When Ge2Si5H2 (Cm) is calculated with r2SCAN+D4, the cell volume per atom is 21.1 Å³ per atom. When Gd$_4$Bi$_2$O$_9$ (I4/m, No. 87) is calculated with HSE, the theoretical minimum direct energy gap is 3.66 eV. We ran r²SCAN on Sc$_6$AsS$_5$ (C2/m, No. 12) and found that its surface energy of the most stable facet and termination is 0.65 J/m^2 and its work function of the most stable termination of the lowest-energy surface is 2.85 eV. When the Fe$_5$Al$_2$Ge (114) surface (P4/nmm, No. 129) is calculated with r²SCAN, the work function Φ is 4.58 eV. We ran r2SCAN+rVV10 on Ba$_2$ZnH$_6$ (P-3m1, No. 164) and found that its net spin moment is 0.00 μB per atom. We ran r2SCAN+rVV10 on the BaSb$_2$Te$_4$ (101) surface (Pnma, No. 62) and found that its γ$_{surf}$ is 0.36 J/m^2. We ran r2SCAN+rVV10 on the ordered Sr$_{0.5}$Ca$_{0.5}$S (001) surface (P4/mmm, No. 123) and found that its γ$_{surf}$ is 0.59 J/m^2. We ran r2SCAN+rVV10 on V$_{\mathrm{Cd}}^{0}$ in Cd$_6$Te$_5$S (P3m1, No. 156) (Cd-rich limit) and found that its energy of formation is 2.48 eV. When Cu$_4$SnSiTe$_6$ (P1, No. 1) is calculated with the study of doping limits (r2SCAN+rVV10, against HSE06's band edges), the p-type pinning energy relative to the VBM is -0.61 eV and the n-type doping limit below the CBM is 0.17 eV. We ran HSE on CuInMo$_2$O$_8$ (C2/c, No. 15) and found that its theoretical minimum direct energy gap is 1.30 eV and its theoretical SOC-corrected band gap is 1.18 eV. We ran r²SCAN on Ba$_2$PbUO$_6$ (P2$_1$/c, No. 14) and found that its bulk modulus is 98 GPa. We ran r2SCAN+rVV10 on the Ca$_4$As$_2$O (100) surface (I-42d, No. 122) and found that its ionization energy is 3.35 eV.